With r2SCAN, we obtain for Ni_Al in α-aluminium oxide (q = -1, 2 unpaired spins) a distance between Ni and its 3 nearest O neighbours of 1.97 angstrom, a spring constant along the Ni–O axis for each of the 3 nearest O atoms of 6.9 eV/Å², a d(Ni–O) for the 4th–6th nearest O atoms of 2.07 angstrom and a Ni–O stretching force constant for the 4th to 6th nearest O atoms of 3.2 eV/Å².